1. TiIrZnAl (F-43m): r²SCAN formation energy from the elements -0.74 eV/atom
2. NiMnGeO4 (Imma): r²SCAN+U formation energy from the elements -1.78 eV/atom